First-principles data

When the reaction P-O + H2 → P-H + H-O of one molecule with one P-O bond in B- and P-doped silica glass with B:P:Si = 3:2:14 (simulated as Si28B6P4O75) (at one 1.58 Å bond picked for a low transition state, with the attacked P bonded to 4 O, and the leaving O to 1 P and 1 Si at an angle of 122° to the bond, at the transition state) is calculated with r²SCAN+rVV10 (remark: the glass is a bond-switching model; the highest of 3 saddles; the H passes by way of another atom; a higher saddle may lie on the way), the attacked-P Bader charge is 3.77 e, the partial charge (Bader) on the leaving O is -1.58 e, the net atomic charge of the molecule's attacking H from Bader analysis is -0.42 e and the net Bader charge on the transferring H is 0.41 e.